BEEF-vdW run on SrSn5Te6 (space group C2/m), Ga substituting for Sn (site 3 of 3), 1 in 15 (remark: doubtful: it includes the strain energy of another functional's geometry) finished: energy of substitution = 0.36 eV